DFT results

r²SCAN gives IrNb3N (Cmcm, no. 63) a real dielectric function ε_1(633 nm) of -0.13 and an imaginary part of the dielectric function at 633 nm of 28.